* NiYZn (space group P-62m): DFT (r2SCAN) bulk modulus 94 GPa
* hexagonal F6GeRb2 (space group P63mc): r2SCAN+rVV10 shear modulus 14 GPa, Young's modulus 37 GPa